1. SiH2Cl2* → SiHCl2* + H* on Ru(0001): harmonic transition-state theory on RPBE//rev-vdW-DF2 (remark: it probably has a faster way to split; no saddle, as the path falls straight to the products; a reactant or product has no intact minimum) log10 of the reverse rate constant in s⁻¹ at 300 °C, per site at unit coverages -9.1
2. substitutional Mn on the Al sublattice at the (211) twin boundary in θ-CuAl2, one solute atom per 0.74 nm²: r2SCAN (remark: not checked against measurements) Rice-Wang strengthening energy per solute atom (positive = strengthening, negative = embrittling), solute in its most stable site on either fracture surface 0.28 eV, segregation-induced change in ideal work of fracture per unit area, solute at its most stable site on either fracture surface 0.06 J/m^2, segregation energy at the free surface for the solute in its preferred site on either fracture surface, zero at a substitutional site in bulk CuAl2 (negative = segregates) -0.14 eV
3. OH-terminated α-cristobalite SiO2(101) with 4.9 OH nm⁻² as single silanols, reaction O-AlMe(OiPr)* + NH2 → O-Al(OiPr)(CH2)* + NH3 (hydrogen abstraction by a radical; following O-H* + AlMe2(OiPr) → O-AlMe(OiPr)* + CH4; the grafted Al is bonded to one O and one OH of the surface), 1.63 nm² cell: r2SCAN+rVV10 post-reaction HOMO level of the slab relative to E_vac (any gaseous by-product removed) -5.84 eV, post-reaction slab LUMO (vs. vacuum, any volatile product removed) -2.70 eV, difference in surface-normal dipole per cell, reacted surface without any gaseous product minus the step's starting surface (positive towards the vacuum) 0.01 e Å
4. hydroxylated (-111) surface of monoclinic HfO2 with 2.3 terminal OH/nm² and 2.3 bridging OH/nm², band of the rock of CH3 bonded to C (mixed with the twist of CH2 bonded to C and S; C-C stretch of CH3 bonded to C; the higher in wavenumber of 2 such; 2 modes per cell) at the reacting site after the step OH* + EtSH → SEt* + H2O, 1.3 nm² cell: rev-vdW-DF2 (remark: such values missed their lab check in r2SCAN+rVV10; the product may have lower forms) harmonic vibrational frequency (intensity-weighted average) 1026 cm-1